DFT results

C1 N3 O2 Zr6 (C2/m, No. 12) / DFT (r2SCAN) / interband imaginary permittivity ε″ at 0.5 eV: 98 / interband imaginary permittivity ε″ at 0.75 eV: 65 / interband imaginary permittivity ε″ at 1 eV: 50 / interband imaginary permittivity ε″ at 1.25 eV: 37 / interband imaginary permittivity ε″ at 1.5 eV: 22 / interband imaginary permittivity ε″ at 2 eV: 8.8
Ce2AsTe3 (P-4m2) / r2SCAN+rVV10 / mean net atomic charge of Ce from Bader analysis: 1.64 e / mean net atomic charge of As from Bader analysis: -0.65 e / mean net atomic charge of Te from Bader analysis: -0.87 e
As1 La1 S1 Sr1 (R3m, No. 160) / r2SCAN+rVV10 / in-plane (ab) hole effective mass: 0.81 m0 / m_h* (∥ c): 1.1 m0
Cs2 K1 O5 Pu1 (Immm, No. 71) / r2SCAN+U / Pu 5f electron count per atom (filled states): 4.8 / occupied Pu 5f band center relative to the valence band maximum: -1.82 eV / O 2p electron count per atom (filled states): 4.7 / occupied O 2p band center relative to the valence band maximum: -1.93 eV
C10H8CuN2O6PV (P-1) / r2SCAN+rVV10 / stiffness coefficient c11: 50.9 GPa / stiffness coefficient c12: 15.1 GPa / stiffness coefficient c13: 19.6 GPa / stiffness coefficient c22: 41.6 GPa / stiffness coefficient c23: 13.3 GPa / stiffness coefficient c33: 29.8 GPa
Fe2 Ge4 Zr3 (C2/m, No. 12) / DFT (r2SCAN) / mean atomic volume: 16.8 Å³/atom
C2 Ga1 Ta1 Ti2 (P6_3/mmc, No. 194) / DFT (r2SCAN) / mean net atomic charge of Ti from Bader analysis: 1.53 e / mean net atomic charge of Ta from Bader analysis: 1.89 e / mean net atomic charge of Ga from Bader analysis: -0.94 e / mean net atomic charge of C from Bader analysis: -2.00 e
C12H11NO4 (P-1) / r2SCAN+rVV10 / E_above_hull: 259 meV atom⁻¹ / cohesive energy: 5.05 eV/atom / mass density: 1.52 g cm⁻³
C11H11N3O (P-1, No. 2) / r2SCAN+rVV10 / ΔE(VB1–VB2): 0.01 eV
Al2 Mn1 Ni1 (P4/mmm, No. 123) / DFT (r2SCAN) / position of the reflectivity dip: 630 nm / reflectance R(λ_dip): 41 %
Au4 Bi1 In1 Sb2 (I4/mmm, No. 139) / DFT (r2SCAN) / interband imaginary permittivity ε″ at 0.5 eV: 134 / interband imaginary permittivity ε″ at 0.75 eV: 62 / interband imaginary permittivity ε″ at 1 eV: 47 / interband imaginary permittivity ε″ at 1.25 eV: 32 / interband imaginary permittivity ε″ at 1.5 eV: 26 / interband imaginary permittivity ε″ at 2 eV: 21
Co1 P1 Sc1 (Pnma, No. 62) / DFT (r2SCAN) / mean Bader atomic volume of scandium: 10.0 Å3 / mean Bader atomic volume of cobalt: 12.7 Å3 / mean Bader atomic volume of phosphorus: 18.3 Å3
Nb2Se3 (P21/m) / DFT (r2SCAN) / real part of the relative permittivity at 633 nm: 11 / imaginary part of the dielectric constant at a wavelength of 633 nm: 10
In1 Ni2 Pt1 (I4/mmm, No. 139) / DFT (r2SCAN) / unscreened plasma energy of the conduction electrons: 4.50 eV / unscreened plasma energy (minimum over polarisation directions): 3.94 eV / −ε′/ε″ (633 nm): 0.48 / solar absorptance at zero transmittance: 36 % / visible light transmittance of a 10 nm film: 28 % / hyperbolic bandwidth: 0.00 eV
Ni1 P2 Y1 (I-4m2, No. 119) / DFT (r2SCAN) / average interband dielectric loss factor ε″ over the 800–2500 nm band: 18
K3LaGe2O7 (P63/mmc) / DFT (r2SCAN) / mean atomic volume: 18.7 Å³/atom
F4 Na2 Sr1 (I4_1/amd, No. 141) / DFT (r2SCAN) / ΔE(VB1–VB2): 0.00 eV
Os1 V8 (I4/mmm, No. 139) / DFT (r2SCAN) / interband imaginary permittivity ε″ at 3 eV: 26 / interband imaginary permittivity ε″ at 5 eV: 9.8
Ge5 Ni3 Pr2 (Ibam, No. 72) / DFT (r2SCAN) / shear modulus of elasticity: 61.8 GPa / tensile modulus: 157 GPa / Poisson's coefficient ν: 0.27 / mass density: 7.89 g cm⁻³ / bulk modulus: 113 GPa / universal anisotropy index (5G_V/G_R + K_V/K_R − 6): 0.15
As4 Hf3 Pd4 (Pm, No. 6) / DFT (r2SCAN) / distance between the nearest palladium and arsenic atoms: 2.47 Å / distance between the nearest hafnium and arsenic atoms: 2.63 Å
Au1 Sn3 Ti12 (Pmmm, No. 47) / DFT (r2SCAN) / formation enthalpy: -0.34 eV/atom
Fe1 Ga2 Ir4 Mn1 (P4/mmm, No. 123) / DFT (r2SCAN) / shear modulus of elasticity: 107 GPa / tensile modulus: 280 GPa / Poisson's coefficient ν: 0.31 / mass density: 15.4 g cm⁻³ / bulk modulus: 248 GPa / universal anisotropy index (5G_V/G_R + K_V/K_R − 6): 0.45
O12 Sn1 V6 (R-3, No. 148) / r2SCAN+U / electronic DOS at the Fermi energy: 0.25 per eV per atom
Ni1 Si3 Y1 (I4mm, No. 107) / DFT (r2SCAN) / interband imaginary permittivity ε″ at 0.5 eV: 59 / interband imaginary permittivity ε″ at 0.75 eV: 42 / interband imaginary permittivity ε″ at 1 eV: 38 / interband imaginary permittivity ε″ at 1.25 eV: 30 / interband imaginary permittivity ε″ at 1.5 eV: 28 / interband imaginary permittivity ε″ at 2 eV: 25